Computed values

formula & symmetry & system & theory & remark & result \\
\hline
InGa2N2As(11-20) surface & P3m1 & 7.1-Å-thick slab & DFT (r2SCAN) & - & ⟨d_NN⟩ 2.010 Å; slab thickness between the outermost nuclei 6.745 Å; shortest interatomic contact 1.848 Å \\
ordered HfS1.4Se0.6 & Cm & 2D sheet, 1 layer thick & rVV10 & - & directional harmonic mean hole mass ⟨1/m_h*⟩⁻¹ 0.238 m_0 \\
VCo2B4 & Immm & - & HISS & - & DOS within ~0.4 eV of E_F 0.186 states/eV per atom \\
BaPt2Cd4 & P4_2/mnm & substitutional Zn impurity at the Cd site (Zn_Cd), 1 in every 16 substituted & hybrid DFT (HSE06) & - & substitutional energy -0.02 eV \\
Cs2AgPbBrCl5 & I4 & - & DFT-PBEsol & - & DOS within ~0.4 eV of E_F 0.156 states/eV per atom; Hill-averaged shear modulus G_H 11.28 GPa; Hill-averaged Young's modulus 30.19 GPa; highest zone-center phonon frequency of the computed cell 239.0 cm⁻¹; Cs2AgPbCl6–Cs2AgPbBr6 mixing energy (I4/m endmembers as reference) 2.670 meV per atom; ν_VRH 0.338 \\
Pb2SnS3(010) surface & Imm2 & 8.8-Å-thick slab & DFT (LDA) & - & valence band maximum below the vacuum level 3.99 eV \\
Zr2ScIr6Co3 & C2/m & - & DFT (LDA) & doubtful: it includes the strain energy of another functional's geometry & ZrIr2Co–ScIr2Co mixing energy (P4/mmm endmembers as reference) 40.95 meV per atom \\
YS2 & C2/m & (010) surface, 4.3 Å film & hybrid DFT (HSE06) & - & calculated bandgap energy 3.06 eV \\
MnB2 & P6/mmm & - & PBEsol+DMFT & - & maximum long-time d-shell magnetic moment in the paramagnetic phase 1.582 μB; maximum equal-time d-shell moment 2.343 μB \\
CuNb2Se6 & C2/m & 2D sheet, 1 layer thick & PBEsol+DMFT & - & maximum long-time d-shell magnetic moment in the paramagnetic phase 0.074 μB; maximum equal-time d-shell moment 1.682 μB; quasiparticle mass enhancement 1.037 \\
Mg6Rh2Pd & P-3m1 & (10-10) surface, 7.8 Å film & r²SCAN+rVV10 & - & DOS within ~0.2 eV of E_F 0.394 states/eV per atom \\
La2AgAl7 & P4mm & substitutional Ga impurity at the Al site (Ga_Al) (site 4 of 5), 1 in every 28 substituted & r²SCAN+SOC & - & DOS within ~0.4 eV of E_F 0.342 states/eV per atom \\
Cd3InGaO6 & R3m & substitutional N impurity at the O site (N_O) (site 5 of 6), doped with 4.17% nitrogen & hybrid DFT (HSE06) & - & calculated widest band gap in the vicinity of the Fermi level 1.261 eV; calculated gap between the highest occupied and lowest unoccupied levels 1.261 eV; net magnetic moment of the simulation cell (spin only) 1 μB; highest spin magnetic moment among all atomic sites 0.662 μB \\
InBi & P4/nmm & P substituting for Bi, 6.25% P & DFT (LDA) & - & DOS within ~0.4 eV of E_F 0.316 states/eV per atom \\
ordered Hf0.25Zr0.75Se3 & Cm & - & rev-vdW-DF2 & doubtful: it includes the strain energy of another functional's geometry & ΔE_f -1.06 eV/atom \\
B1 HfC & - & substitutional Gd impurity at the Hf site (Gd_Hf), 1 in every 16 substituted & PET-OMat-S (machine-learned potential) & - & substitutional energy 2.52 eV \\
W2Fe3P(10-10) surface & P6_3/mmc & 8.2-Å-thick slab & DFT-PBEsol & - & DOS within ~0.2 eV of E_F 1.197 states/eV per atom; near-E_F spin polarization -11.78 %; highest spin magnetic moment among all atomic sites 2.167 μB \\
FePt2Ni(100) surface & I-4m2 & 3.7-Å-thick slab & AM05 & doubtful: it includes the strain energy of another functional's geometry & surface energy per unit area 2.49 J/m² \\
Nb3VN4(11-20) surface & P3m1 & 4.7-Å-thick slab & HSE12+SOC & doubtful & calculated bandgap energy 0.63 eV \\
CaMgY2 & P4mm & - & HISS & - & DOS within ~0.4 eV of E_F 1.088 states/eV per atom \\
GdAgSi(10-10) surface & P-62m & 12.1-Å-thick slab & DFT-PBEsol & - & surface energy per unit area 1.57 J/m² \\
PtPdTe3S & - & substitutional Cu impurity at the Pt site (Cu_Pt) in a sheet, 1 in every 4 substituted & MACE-MPA-0 (machine-learned potential) & doubtful: it includes the strain energy of another functional's geometry & substitutional energy 1.19 eV \\
ordered Sr0.125Ca0.875 & Fm-3m & substitutional K impurity at the Sr site (K_Sr), 1 in every 4 substituted & r²SCAN-L & - & DOS within ~0.4 eV of E_F 1.177 states/eV per atom \\
Ca3Cu2Ni2As4 & P-3m1 & - & hybrid DFT (HSE06) & - & DOS within ~0.4 eV of E_F 0.283 states/eV per atom \\
Ba2Mn3As2O2(100) surface & I4/mmm & 3.9-Å-thick slab & HSE03 & not the ground state & calculated bandgap energy 0.00 eV \\
HgZn2S3 & P3m1 & - & TM & - & calculated bandgap energy 0.82 eV \\
NbRu3Ge2(101) surface & P4/mmm & 11.4-Å-thick slab & optB88-vdW & - & WF 4.74 eV \\
Mg4Sc4CoNi & Cmmm & - & DFT-PBEsol & - & net spin moment 0.02 μB/atom \\
ordered SnS1.5Te0.5 & Pmc2_1 & 2D sheet, N = 2 layers & DFT (LDA) & - & calculated bandgap energy 0.00 eV \\
Hf4Rh3Zn & I4/mmm & substitutional Ir impurity at the Rh site (Ir_Rh) (14-fold site), 1 in every 12 substituted & r²SCAN+SOC & - & DOS within ~0.4 eV of E_F 0.606 states/eV per atom \\
HfNb2N(101) surface & P4/nmm & 9.3-Å-thick slab & r²SCAN+SOC & - & WF 3.88 eV \\
ordered Hg0.2Zn0.8Te & R3m & - & Stillinger-Weber (force field) & - & volume per atom 29.4 Å3/atom \\